Simulation summary

crystal; functional; remark; oxygen interstitial migration energy in the [1-10] direction [eV]; oxygen interstitial migration energy in the [22-1] direction [eV]
diffusion of O along the Σ9 (114)[1-10] symmetric tilt grain boundary of fcc Rh; DFT (PBEsol); the same calculation in r2SCAN missed its lab check; 1.00; 1.72